transition-state theory on HSE06-D3(BJ)//r2SCAN+rVV10 with a ωB97M-V cluster correction gives the etch step (*Ge)(*GeH)(*Si)Si(OH) + HCl(g) → (*Ge)(*GeH)SiCl(OH) + *SiH (HCl breaking the Si-Si back bond) on Si0.5Ge0.5(100), with OH on each dimer's Si and H on its Ge, on alternate sides of the row (at the Si that starts bonded to O at 1.66, Si at 2.36, Ge at 2.40 and Ge at 2.47 Å, whose 2.36 Å bond breaks, 1.22 nm² cell) (remark: r2SCAN+rVV10 missed its lab check on barriers; a lower path may exist; one random arrangement of the alloy) a log10(r/s⁻¹) for barrier crossing per vacant site from the gas at 1 Torr and 25 °C of -17.4, a log10(r/s⁻¹) for barrier crossing per vacant site from the gas at 1 Torr and 250 °C of -9.0, a log10(r/s⁻¹) for barrier crossing per vacant site from the gas at 1 Torr and 600 °C of -4.4, a log10 of the elementary-step rate constant in s⁻¹ from the adsorbed state at T = 25 °C of -14.5, a log10 of the elementary-step rate constant in s⁻¹ from the adsorbed state at T = 250 °C of -2.9 and a log10 of the elementary-step rate constant in s⁻¹ from the adsorbed state at T = 600 °C of 3.2. scalar-relativistic r2SCAN predicts that an isolated pair of neutral Cu and Mo atoms (lowest electronic state found, the interaction energy over the bare nuclei's repulsion) (remark: not checked against measurements) has a V(r)/[Z₁Z₂e²/(4πε₀r)] at a separation of 1.3 Å of 0.00217, a V(r)/[Z₁Z₂e²/(4πε₀r)] at a separation of 1.4 Å of 0.00146, a V(r)/[Z₁Z₂e²/(4πε₀r)] at a separation of 1.5 Å of 0.000955, a V(r)/[Z₁Z₂e²/(4πε₀r)] at a separation of 1.6 Å of 0.000597, a V(r)/[Z₁Z₂e²/(4πε₀r)] at a separation of 1.8 Å of 0.000160 and a V(r)/[Z₁Z₂e²/(4πε₀r)] at a separation of 2 Å of -6.47e-05. r2SCAN+rVV10 gives tBuNH2 adsorbed on bare cubic TaN(100), distorted (undissociated, 0.65 molecules/nm²) (remark: this method missed its lab check; the thin slab distorts; the surface is metastable, as it has a lower form) an electronic adsorption energy ΔE_ads, exothermic negative of -1.66 eV. r2SCAN ΔSCF on r2SCAN+rVV10 geometries predicts that a C atom (in C12H15Hf; bonded to 3 C and Hf; one of 2 alike) of the adsorbed product of the step O-Hf(MeCp)2(OMe)* → O-HfH(MeCp)2* + H2C=O (earlier: Hf(MeCp)2Me(OMe) binds at O-H and loses Me as CH4) on OH-terminated α-cristobalite SiO2(101) bearing 4.9 single Si–OH groups per square nanometer (adsorbed at an areal density of 0.61/nm²) (remark: its lab check passed, but had no case like this; the product may have lower forms) has an E_B(C 1s) (adsorbate-free surface E_vac = 0, calibrated to one experimental line) of 290.54 eV. r2SCAN+rVV10 on rescaled rev-vdW-DF2 geometries predicts that the RhAl(110) slab with one Mo atom substituted at the Rh site 0.2 Å below its Al/Rh-terminated surface (remark: the same calculation in rev-vdW-DF2 missed its lab check on pure metals) has a substitution energy of Mo for Rh relative to bulk Mo and bulk Rh of 2.92 eV and an energy of the impurity at this site relative to the same kind of site 4.3 Å deep (negative means more stable here) of 0.06 eV. rev-vdW-DF2 gives the reaction cyclo[CCHCHCHCHCH]* → cyclo[CCCHCHCHCH]* + H* on Ru(0001) a breaking C-H bond distance at the TS of 1.49 Å, an imaginary frequency of the transition state (magnitude, rigid slab) of 728 1/cm, a q_ads(TS), net Bader charge of -0.45 e and a ZPE(TS) − ZPE(reactant state) of -0.11 eV. RPBE on rescaled r2SCAN geometries gives a free-standing [10-10] nanowire (d = 0.95 nm) of osmium (P6_3/mmc, hexagonal) (periodic cell containing 24 atoms) (remark: not checked against measurements) an excess energy with respect to bulk at 0 K of 1.304 eV per atom and a surface excess energy based on nominal area at 0 K of 3.48 J/m^2. G0W0 from r2SCAN + r2SCAN relaxation energies predicts that S_F in fluorite calcium fluoride (remark: the host's gap may be too narrow; not converged with the cell's size; not checked against measurements) has an E(+1/0) - E_VBM of 5.05 eV and an acceptor ionization energy (0/−1) of 6.34 eV.